{"formula": "BaCoFeP2", "sg": "No. 119", "xc": "HSE06", "DOS near EF (about ±0.4 eV) [states/eV per atom]": 0.292}